First-principles data

Formula, Space group, Case, Functional, Remark, Result
near-interface Si dangling bond (three Si–C back bonds) in SiO2/4H-SiC(11-20) after F addition, -, 0.8 Å on the 4H-SiC side of interface 2, HISS, "one site in one model; the site was built around H, so may be tight; a lower structure may be missing; not checked against measurements", "passivation energy (negative if exothermic) relative to molecular F2, for EF at the 4H-SiC mid-gap -5.23 eV; passivation reaction energy (negative if exothermic) from HF, releasing 1/2 H2 (Fermi level at mid-gap of 4H-SiC) -2.19 eV"
decomposition of adsorbed SiI3OC(CH3)(CHC(CH3)(O)) to adsorbed acetylacetonate and adsorbed SiI3 on the silicon-terminated (011) surface of PtSi (indexed with b < a < c), -, acac: acetylacetonate, optB88-vdW//rev-vdW-DF2, "the same calculation in rev-vdW-DF2 missed its lab check; only an estimate, as no saddle converged", energy of the activated complex relative to the reactant in the gas phase -1.75 eV
wurtzite gallium(III) nitride, -, "Ge_Ga-O_N associate, charge 0, Cs symmetry, local vibrational mode: the only one, in a phonon gap", HSE06 at r²SCAN's lattice, "its lab check passed, but had no case like this", harmonic vibrational frequency 355 cm⁻¹
dissociative electron attachment to gas-phase IrO2I yielding IrOI⁻ + O, -, -, CCSD(T)//ωB97X-D3(BJ), not checked against measurements; a large triples correction; a ground state's spin is unsure; spin-contaminated, thermodynamic threshold (T = 0 K) 2.61 eV
gold at the coincidence-lattice interface of copper (111) with the nitrogen-terminated (111) face of TiN, -, "on the most open Cu position, 1 solute per 0.66 nm², 4:3 surface-cell ratio, 30° in-plane rotation, TiN under -2.4% and -2.4% strain", r2SCAN meta-GGA, "not checked against measurements; an idealized interface, with no sites tried inside the TiN", E_seg relative to a substitutional site in bulk Cu (negative if bound) 0.01 eV
"SiH4 adsorbed on amine-functionalized monoclinic HfO2(001) with bridging NH2 and bridging OH at 3.8 and 3.8 per nm², respectively", -, "molecular adsorbate, areal density 0.95 nm⁻²", HSE06-D3//r²SCAN+rVV10, "not checked against measurements; the surface is metastable, as it has a lower form", "adsorption energy, defined as E(adsorbate/surface) − E(surface) − E(free adsorbate) -0.42 eV"
neutral Ni atom interacting with a neutral Se atom in vacuum, -, "lowest electronic state found, unrestricted calculation", scalar-relativistic r²SCAN, -, expectation value of the S² operator with the atoms 0.25 Å apart 0.00; expectation value of the S² operator with the atoms 0.3 Å apart 0.00; expectation value of the S² operator with the atoms 0.35 Å apart 2.00; expectation value of the S² operator with the atoms 0.4 Å apart 2.00; expectation value of the S² operator with the atoms 0.45 Å apart 6.00; expectation value of the S² operator with the atoms 0.5 Å apart 0.00
CaAuGa, Pnma, "r2SCAN structure, axes b < a < c", r²SCAN + Boltzmann transport with a constant relaxation time, this method missed its lab check on Hall coefficients for a constant mean free path; the mean Hall coefficient's sign depends on the scattering that is assumed, "weak-field ordinary Hall coefficient at 295 K with the magnetic field along the a axis 4.43 ×10⁻¹⁰ m³/C; ordinary low-field Hall coefficient RH for B ∥ b at 295 K (negative for electrons) -2.61 ×10⁻¹⁰ m³/C; ordinary Hall coefficient R0 in the low-field limit (T = 295 K, H ∥ c, negative for electrons) 0.804 ×10⁻¹⁰ m³/C; low-field ordinary Hall constant at 295 K, averaged over field directions (positive if hole-like) 0.876 ×10⁻¹⁰ m³/C"
"wurtzite AlN doped with In (8.33% of all cation sites), with the dopants filling adjacent c-planes in sequence", -, "Al44In4N48 supercell, cell shape and volume relaxed to zero stress", r²SCAN+rVV10, not checked against measurements, unit-cell parameter a 3.137 Å; c-axis lattice constant 5.045 Å
gas-phase dissociation Mn(MeCp)(CO)⁺ → Mn(MeCp)⁺ + CO, -, -, ωB97M-V//ωB97X-D3(BJ), not checked against measurements, ΔE of dissociation at 0 K 1.16 eV
atomic F adsorbed on amorphous SiO2 with 4.1 Si-CH3 per nm², -, 0.69 adsorbates per nm², rev-vdW-DF2//r²SCAN+rVV10, "not checked against measurements; one small patch, and a learned potential made the glass; at best metastable, as a reacted form is lower in r2SCAN+rVV10", "adsorption energy, defined as E(adsorbate/surface) − E(surface) − E(free adsorbate) -1.94 eV; adsorption energy E_ads, with ½ E(F2) as the adsorbate reference -0.76 eV"
*MoF3 → *MoF2 + *F over Mo(110), -, -, r²SCAN+rVV10//rev-vdW-DF2, this method puts whole depositions too far uphill, reaction energy with each species adsorbed separately -0.51 eV
the reaction SiHOCH(CH2N(CH3)2)(CH3)* → dmap* + SiH* on Ni/Si-terminated NiSi(111), -, dmap: 1-dimethylamino-2-propoxide, optB88-vdW//rev-vdW-DF2, not checked against measurements; the surface itself rearranges, reaction energy with each species adsorbed separately -1.00 eV
amorphous InGaZnO4 surface with 6.9 OH nm⁻², -, "etch step HF(g) → F (on 1 In) + H (on 1 O) (HF splitting its H-F bond, starting over In and O), 1.16 nm^2 surface supercell", HSE06-D3(BJ)//r²SCAN+rVV10, "not checked against measurements; one patch of a glass that a learned potential made; the surface is metastable, as it has a lower form", E_ads of the reactant prior to reaction (more negative = stronger binding) -0.59 eV; reaction energy referenced to the separated reactants -0.74 eV
polar orthorhombic (Pca21) Hf0.5Zr0.5O2 with N on 1.56% of the anion sites and F on 1.56% of the anion sites, -, "stress-free, one Hf16Zr16O62NF SQS, monodomain, 1 = long axis, 3 = polarization direction with fluorite as the nonpolar reference", r²SCAN+rVV10, not checked against measurements, e33 piezoelectric coefficient -1.38 C/m²; e31 piezoelectric coefficient -1.55 C/m²; e32 piezoelectric coefficient -1.59 C/m²; e15 piezoelectric coefficient -0.24 C/m²; e24 piezoelectric coefficient 0.65 C/m²
"TiO2:Hf (rutile, 4 Hf_Ti in 8 f.u.)", -, "T = 0 K, constant strain, monodomain, one unstressed quasi-random cell of Cm symmetry, axes as in the ideal rutile cell with a ≤ b", r²SCAN+rVV10 with PBEsol's Born charges and ε∞, "this method missed its lab check; the cell is polar, so this may be a frozen ferroelectric's response; undoped rutile TiO2 comes out much too soft", "secant permittivity along c between ±1 MV/cm 99.1; ΔPc at 1 MV/cm (E ∥ c, stiffer sense) 8.23 μC/cm²; stored energy density U for a 1 MV/cm field in the less polarizable sense of the c axis 3.98 J/cm³; P_ind (1 MV/cm, c axis, softer polarity) 9.14 μC/cm²; energy stored per unit volume at 1 MV/cm with the field along c in the more easily polarised sense 4.54 J/cm³"
α-AlF3(01-12) with one extra AlF3 formula unit, -, "reaction AlBr2* + F* + HBr(g) → AlBr3* + HF(g) at the added Al atom (originally bonded to 5 F), 1.92 nm^2 surface supercell", ωB97M-V//r²SCAN+rVV10, not checked against measurements; a state may be metastable, reaction energy for uptake of the ligand 0.48 eV
"neopentane adsorbed on hydroxylated α-Al2O3(0001), with 15.3 bridging OH per nm²", -, "molecular adsorbate, areal density 0.73 nm⁻²", HSE06-D3//r²SCAN+rVV10, not checked against measurements, "adsorption energy, defined as E(adsorbate/surface) − E(surface) − E(free adsorbate) -0.44 eV"
amorphous In-Ga-Zn oxide (In:Ga:Zn = 3:2:1), -, H on metal at an O vacancy holding one H (charge -1; with two electrons trapped on metals), HSE06 on r²SCAN geometries, "such values missed their lab check, which had only other elements; a learned potential made the glass; most sites may ionize in a larger cell; some sites include a lasting rearrangement of the glass; most sites are probably less stable than at charge +1", "avg. absolute ²H QCC (C_Q, 6 sites) 0.060 MHz; lower end of the range of ²H C_Q magnitudes at 6 sites 0.024 MHz; magnitude of the ²H NQCC C_Q, highest of 6 sites 0.089 MHz; ²H C_Q magnitude std. dev. (1σ, 6 sites) 0.021 MHz"
the gas-phase dissociation InCl2(OH2) → InCl2 + H2O, -, -, B2GP-PLYP-D3(BJ)//ωB97X-D3(BJ), not checked against measurements, BDE(0 K) 0.59 eV
gas-phase oxygen transfer Ru(dmbd)(CO)2 + N2O → RuO(dmbd)(CO)2 + N2, -, "dmbd: 2,3-dimethylbutadiene", ωB97M-V//ωB97X-D3(BJ), "this method missed its lab check on activation energies; spin-contaminated; part of the path wasn't followed, so the barrier may be higher", relative enthalpy ΔH of the singlet TS at 298 K (separated reactants as zero) 92.0 kJ/mol
electron-induced dipolar dissociation of gaseous GaClBr into Br⁻ and GaCl⁺, -, -, PBE0-D3(BJ)//ωB97X-D3(BJ), not checked against measurements, thermodynamic threshold (T = 0 K) 8.16 eV
Co(0001) (clean surface), -, "reaction HfCp(OMe)3 → Hf(C5H5)(OMe)2* + OMe* (HfCp(OMe)3 = (cyclopentadienyl)trimethoxohafnium), simulation cell cross-section 0.84 nm²", rev-vdW-DF2//r²SCAN+rVV10, r2SCAN+rVV10 missed its lab check on barriers; crowded by its periodic images, reaction barrier from the adsorbed state 0.37 eV; ΔE‡ relative to the separated reactants -1.16 eV
an isolated pair of neutral Ge and Lu atoms, -, "lowest electronic state found, relative to the separate atoms", scalar-relativistic ωB97M-V, not checked against measurements, interatomic potential energy U(r) at r = 2.4 Å -1.938 eV
pristine MgO(100), -, "etch step PF3(g) → F (on 2 Mg) + PF2 (on 2 Mg and 1 O) (PF3 breaking its P-F bond), supercell cross-section 1.41 nm²", RPBE//r²SCAN+rVV10, not checked against measurements; the path starts from an adduct; the saddle covers only a later part of the step; the saddle may be that of another motion, E_act (measured from the beginning of the reaction pathway) 0.78 eV; saddle-point energy relative to the separated-reactant asymptote 0.40 eV
clean Si(001)-2x1, -, "reaction SiH2(g) → SiH2* (addition to dangling bonds; the Si atom bridges the two sites) at neighbouring atoms of two dimers in one row (bare Si and bare Si), periodic surface cell, 2.36 nm²", r²SCAN+rVV10, not checked against measurements; a structure isn't fully relaxed; one of the step's bonds has already formed, "adsorption energy before reaction, E(adsorbed) − E(separated) -3.72 eV"
NH adsorbed on Al/Sc-terminated Al3Sc(111), -, cell cross-section 1.16 nm^2, rev-vdW-DF2, lies above a mixture of thinner and denser layers in rev-vdW-DF2, "surface work function at 8.6 adsorbates/nm² 2.52 eV; q_Bader per adsorbate (average, 8.6 nm⁻²) -1.58 e; surface work function at 12.1 adsorbates/nm² 2.43 eV; q_Bader per adsorbate (average, 12.1 nm⁻²) -1.58 e"
a-InGaZnO (In:Ga:Zn = 4:1:1), -, "In atom (bonded to 5 O and 1 H; to 6 O without the defect; 2.18 Å from the defect) at an O vacancy holding two H (charge 0; as two H on metals; the missing O was bonded to 3 In and 1 Ga; nearest metals In at 2.2 Å, In at 2.2 Å, In at 2.2 Å, Ga at 2.3 Å and In at 3.1 Å)", HSE06 on r²SCAN geometries, "such values missed their lab check, which had only other elements; a learned potential made the glass", indium-115 quadrupolar coupling C_Q 138 MHz
electron-induced dipolar dissociation of gaseous InF2 into F⁻ and InF⁺, -, -, r²SCAN-D4//ωB97X-D3(BJ), not checked against measurements, thermodynamic threshold (T = 0 K) 9.35 eV
gaseous NiCl2(AsH3)⁻, -, "doublet, anion of: (arsine)dichloronickel", ωB97X-D3(BJ), -, shortest center-to-ligand Ni-Cl distance 2.225 Å; longest Ni(center)–Cl(ligand) distance 2.253 Å; Ni–As distance 2.320 Å; smallest As–Ni–Cl bond angle 95 deg; maximum As-Ni-Cl angle 113 deg; Cl-Ni-Cl bond angle 151 deg
cobalt disilicide, Fm-3m, "randomly located silicon vacancy defects (V_Si), 2.9 defects per 100 lattice sites, i.e. 4% of the Si sublattice", DFT (PBEsol), -, N(EF) 0.36 states/(eV atom)
"thermal Ru ALD on Ru(0001) using sequential pulses of (ethylbenzene)(1,3-butadiene)Ru(0), O3 and H2", -, "doses: 10 Pa for 2 s then 100 Pa for 10 s then 100 Pa for 10 s, with 5 s purges, PhEt: ethylbenzene", a mean-field microkinetic model on r²SCAN+rVV10//rev-vdW-DF2 (worse than guessing on published processes), "this model missed its lab check; the precursor already loosens a ligand as it lands; the model has no sink for the precursor's carbon, so any that stays limits growth; near this end, the lack of growth may be false, as a ligand can't leave in the model", "ALD window lower temperature limit, 50–400 °C scan 200 °C"